First-principles data

compound; symmetry; system; method; remark; spin density integrated over the atom's Voronoi cell [electrons]
monoclinic hafnium oxide; No. 14; complex of a Si-for-Hf substitution and a Lu-for-Hf substitution, charge 0, spin 1/2, about C1 symmetry, nucleus: Hf with 7 O at 2.02 to 2.32 Å, 2.11 Å from the atom with the most spin; r2SCAN on HSE06 geometries; a lower, rearranged state exists; -0.002